Computed values

Within r2SCAN+rVV10, an isolated Ru adatom on 1 ML pseudomorphic Au/Ru(0001) (remark: the added element's arrangement is assumed) is found to have a distance to the nearest Au atom (at the easiest hop's saddle) of 2.65 Å, a height above the clean surface's outermost atom (at the easiest hop's saddle) of 2.14 Å, a Bader charge (at the easiest hop's saddle) of 0.42 e and a magnitude of its Hirshfeld spin moment (at the easiest hop's saddle) of 2.93 μB. a single Au adatom on Au(100) was studied in r2SCAN+rVV10, where its distance to the nearest Au atom (at its lowest site) equals 2.70 Å, its height above the clean surface's outermost atom (at its lowest site) equals 1.55 Å, its Bader charge (at its lowest site) equals -0.08 e and its magnitude of its Hirshfeld spin moment (at its lowest site) equals 0.00 μB.